Ba1 Li2 Si1 [Pmmn] (r2SCAN-relaxed structure, a < c < b) was studied in r²SCAN (remark: its Fermi surface is small, so slight doping could change this greatly), where its product ρλ of resistivity and mean free path (constant mean free path, along a) equals 146 ×10⁻¹⁶ Ω m², its product ρλ of resistivity and mean free path (constant mean free path, along b) equals 298 ×10⁻¹⁶ Ω m², its product ρλ of resistivity and mean free path (constant mean free path, along c) equals 264 ×10⁻¹⁶ Ω m² and its product ρλ of resistivity and mean free path (constant mean free path, from the conductivity's mean over directions) equals 214 ×10⁻¹⁶ Ω m².